Computed values

* Lu₃ScGe₄ in #8, biaxially strained by -2% in the (010) plane: r2SCAN meta-GGA (remark: doubtful) strain energy 10.86 meV atom⁻¹
* ZnTe in #136, shear strain of +1.5% between the [110] and [001] directions: PET-OMat-S (machine-learned potential) strain energy 0.389 meV atom⁻¹, shear stress 0.271 GPa
* FeB-type TiSi, shear strain of +1.5% between the [010] and [001] directions: PET-OMAD-S (machine-learned potential) strain energy 0.883 meV atom⁻¹, shear stress 1.299 GPa
* Hf₃ZrO₈ in #115, biaxially strained by -1% in the (001) plane: SevenNet-l3i5 (machine-learned potential) strain energy 3.925 meV atom⁻¹, average of the two in-plane principal stresses (tension taken as positive) -5.555 GPa
* Cd₂Hg₄S₃Se₃ in #8, -2.4% equibiaxial strain in (100), other strain components zero: Stillinger-Weber (force field) strain energy 12.89 meV atom⁻¹, average of the two in-plane principal stresses (tension taken as positive) -3.388 GPa
* Cu₄ZnCdSn₂S₈ in #5, biaxially strained by +1% in the (001) plane: r2SCAN meta-GGA strain energy 1.434 meV atom⁻¹, average of the two in-plane principal stresses (tension taken as positive) 1.252 GPa
* TiMnO₃-II, -2.4% equibiaxial strain in (0001), other strain components zero: rigid-ion Morse (force field) strain energy 18.62 meV atom⁻¹, average of the two in-plane principal stresses (tension taken as positive) -12.22 GPa
* SnGeS2Se2 in Cm, +2% biaxial strain in the (100) plane: rev-vdW-DF2 strain energy 7.099 meV atom⁻¹, average of the two in-plane principal stresses (tension taken as positive) 2.432 GPa